First-principles data

We ran r2SCAN meta-GGA on neutral iridium on the rhodium site (next to 2 Ir and 10 Rh) in intermetallic IrRh3 (Pmmm, orthorhombic) (32-atom cell) and found that its electronic density of states near the Fermi level (within about 0.4 eV) is 1.179 states/eV per atom.

We ran rev-vdW-DF2 on the (110) surface of BaCa3Se4 (P4/mmm) (6.1 Å film) and found that its CBM depth below vacuum is 2.31 eV.

When CePtZn (Pnma) is calculated with PET-OMat-S (machine-learned potential), the K0 is 91 GPa.

When GeSH2 (Cm, monoclinic) is calculated with r²SCAN+rVV10, the cell parameter a is 5.958 Å, the b lattice parameter is 3.438 Å and the lattice constant c is 7.779 Å.